Q: What does RPBE//rev-vdW-DF2 give for the reaction SiH3CH3* → CH3* + SiH3* on Ni-terminated δ-Ni2Si(100) (axes b < a < c) precovered with 5.7 CO per nm² (1.05 nm² cell) (remark: not checked against measurements; the layer rearranges into a higher form than its reference, and a lower one may exist)?
A: The ΔE$_{rxn}$ (species adsorbed separately) is 0.63 eV.

Q: What does HSE06-D3(BJ)//r²SCAN+rVV10 with a ωB97M-V cluster correction give for the etch step (*GeH)(*Si)2SiH + H(g) → (*Si)2SiH2 + *GeH• (H• breaking the Si-Ge dimer bond, from the Si side) on (100)-oriented Si$_{0.5}$Ge$_{0.5}$ with a 2×1 surface whose dimer atoms each carry one H (at a site with one Si that starts bonded to H at 1.49, Si at 2.35, Si at 2.36 and Ge at 2.46 Å, whose 2.46 Å bond breaks, 1.22 nm² cell) (remark: not checked against measurements; one random arrangement of the alloy)?
A: The energy of reaction (infinitely separated reactants to product) is -1.54 eV.

Task: estimate the RPBE//rev-vdW-DF2 result for the reaction COOH* → CO* + OH* on Hf/N-terminated HfN(100) (remark: not checked against measurements).
Answer: ΔE$_{rxn}$ (species adsorbed separately) -0.80 eV

Task: estimate the optB88-vdW//rev-vdW-DF2 result for the bond scission of adsorbed COOH that gives COH* and O* on rhodium (100) (remark: not checked against measurements).
Answer: ΔE$_{rxn}$ (species adsorbed separately) 0.11 eV

Task: estimate the optB88-vdW//rev-vdW-DF2 result for the conversion of adsorbed CH$_2$CCH and adsorbed oxygen into adsorbed CHCCH and adsorbed OH on Ir(100) (remark: not checked against measurements).
Answer: ΔE$_{rxn}$ (species adsorbed separately) 0.38 eV

Q: What does r²SCAN+rVV10//rev-vdW-DF2 give for the reaction CH3NC(CH3)NCH2* → CH3CNCH3* + CH2N* on Al-terminated Ni2Al3(10-11) (remark: not checked against measurements)?
A: The ΔE$_{rxn}$ (species adsorbed separately) is -0.41 eV.

Q: What does rev-vdW-DF2 on r²SCAN+rVV10 geometries give for the reaction Si-Si + HBr → Si-Br + H-Si of one molecule with one Si-Si bond in H$_{12}$Si$_{108}$ model of a-Si:H with 10% H (at a 2.31 Å bond chosen as representative, where the Si under attack is bound to 4 Si and the departing Si to 4 Si, the latter's back bonds at 100°, 103° and 109° to the bond) (remark: the same calculation in r2SCAN+rVV10 missed its lab check on reaction energies; a learned potential made the glass; other bonds change too; some cells of the glass have a lower form; the molecule splits at another bond first; the attacked bond doesn't fully break)?
A: The energy of the product minus that of the free molecule plus the empty glass is 1.81 eV.

Q: What does rev-vdW-DF2 give for the reaction CHCHCHCHC* → CHCHCHC* + CH* on Si-terminated HfSi(210) (axes b < c < a) (remark: not checked against measurements)?
A: The ΔE$_{rxn}$ (species adsorbed separately) is 0.11 eV.